1. MgPdGa (Pnma): r2SCAN meta-GGA ρ 6.75 g/cc, cohesive energy 3.48 eV/atom, electronic DOS g(EF) 0.288 per eV per atom
2. orthorhombic Au3La4Ge (Pmm2): r2SCAN meta-GGA ρ 9.09 g/cc, energy above the convex hull of competing phases 32 meV/atom, cohesive energy 4.62 eV/atom, electronic DOS g(EF) 0.77 per eV per atom
3. Al4Zr16CN12 (P63mc), no spin: r2SCAN meta-GGA ρ 6.32 g/cc, cohesive energy 6.66 eV/atom, electronic DOS g(EF) 0.18 per eV per atom
4. monoclinic Ta2CuTe4 (Pm): r2SCAN meta-GGA ρ 8.99 g/cc, energy above the convex hull of competing phases 49 meV/atom, cohesive energy 4.46 eV/atom, electronic DOS g(EF) 0.42 per eV per atom